First-principles data

Q: What does r²SCAN give for K4YAc3O8 (R-3m, #166)?
A: The formation energy is -2.81 eV atom⁻¹.

Task: estimate the r²SCAN result for NiIr3Si2 (P-4m2).
Answer: formation energy -0.54 eV atom⁻¹

Task: estimate the r²SCAN+rVV10 result for CsPbRuBr6 (C2, #5).
Answer: formation energy -0.95 eV atom⁻¹

Q: What does r²SCAN give for SrAg2Al3 (P6/mmm)?
A: The formation energy is -0.30 eV atom⁻¹.

Task: estimate the r²SCAN result for Sc4Ge2Sb (I-42d, #122).
Answer: formation energy -0.94 eV atom⁻¹

Q: What does r²SCAN give for MoFe4Ru (F-43m, #216)?
A: The formation energy is 0.14 eV atom⁻¹.

Q: What does r²SCAN give for Ba8Sn2Bi (C2/m, #12)?
A: The formation energy is -0.64 eV atom⁻¹.

Q: What does r²SCAN give for Y6PdAu5 (Cmmm)?
A: The formation energy is -0.91 eV atom⁻¹.

Q: What does r²SCAN give for LaHfZrIr2 (I-4m2)?
A: The formation energy is -0.88 eV atom⁻¹.

Task: estimate the r²SCAN result for Na2CuF4 (P21/c).
Answer: formation energy -2.50 eV atom⁻¹

Task: estimate the r²SCAN result for ScAgGa (Imm2).
Answer: formation energy -0.47 eV atom⁻¹

Q: What does r²SCAN give for BaScHO2 (P3221, #154)?
A: The formation energy is -2.74 eV atom⁻¹.

Task: estimate the r²SCAN result for Nb6NiGa (Pm-3, #200).
Answer: formation energy -0.14 eV atom⁻¹

Q: What does r²SCAN give for YScMo2C3 (Cm, #8)?
A: The formation energy is -0.43 eV atom⁻¹.

Task: estimate the r²SCAN result for Ir2TiGe (I4/mmm).
Answer: formation energy -0.69 eV atom⁻¹

Q: What does r²SCAN give for Nb2VFe5B2 (P4/mbm, #127)?
A: The formation energy is -0.23 eV atom⁻¹.

Task: estimate the r²SCAN result for K6H2ClF3 (C2/m, #12).
Answer: formation energy -1.91 eV atom⁻¹

Task: estimate the r²SCAN result for YHf4S8 (R-3m, #166).
Answer: formation energy -1.91 eV atom⁻¹

Q: What does r²SCAN+rVV10 give for K2Th2PuTe6 (C2/m, #12)?
A: The formation energy is -1.43 eV atom⁻¹.

Task: estimate the r²SCAN result for SrPd9Sb2 (I41/amd, #141).
Answer: formation energy -0.47 eV atom⁻¹

Task: estimate the r²SCAN+rVV10 result for MgCd5Cl12 (C2/m, #12).
Answer: formation energy -1.56 eV atom⁻¹

Q: What does r²SCAN+rVV10 give for C7H4Ag2O6S (P-1, #2)?
A: The formation energy is -0.52 eV atom⁻¹.

Task: estimate the r²SCAN+rVV10 result for KP2HS6 (C2/c, #15).
Answer: formation energy -0.45 eV atom⁻¹

Task: estimate the r²SCAN result for Y2Mn3RuSi4 (P-4m2, #115).
Answer: formation energy -0.74 eV atom⁻¹